We ran rev-vdW-DF2 on the surface reaction TiCl₄(ads) + SiH₃(ads) → TiCl₃(ads) + SiH₃Cl(ads) on Si-terminated C54 TiSi₂(111) (remark: further bonds break past the saddle) and found that its stretched Ti-Cl bond length in the TS geometry (bond breaking) is 3.21 angstrom, its d(Cl–Si) at the transition state for the incipient bond is 2.82 angstrom, its modulus of the imaginary harmonic frequency of the transition structure on a rigid slab is 64 cm-1, its q_ads(TS), net Bader charge is -1.31 e and its ZPVE correction to the forward barrier height is -0.02 eV.
When the reaction Ti(N(CH3)2)2(NH2)Cl* → Ti(N(CH3)2)2(NH2)* + Cl* on N/Ti-terminated TiN(100) is calculated with rev-vdW-DF2, the stretched Ti-Cl bond length in the TS geometry (bond breaking) is 3.65 angstrom, the modulus of the imaginary harmonic frequency of the transition structure on a rigid slab is 54 cm-1, the q_ads(TS), net Bader charge is -0.56 e and the ZPVE correction to the forward barrier height is -0.07 eV.
We ran rev-vdW-DF2 on the bimolecular step Ti(N(CH₃)₂)2Cl₂(ad) + AlH₃(ad) → Ti(N(CH₃)₂)2Cl(ad) + AlH₃Cl(ad) on the Al-terminated γ-TiAl(110) slab (remark: further bonds break past the saddle) and found that its stretched Ti-Cl bond length in the TS geometry (bond breaking) is 3.45 angstrom, its d(Cl–Al) at the transition state for the incipient bond is 2.40 angstrom, its modulus of the imaginary harmonic frequency of the transition structure on a rigid slab is 57 cm-1, its q_ads(TS), net Bader charge is -2.73 e and its ZPVE correction to the forward barrier height is 0.04 eV.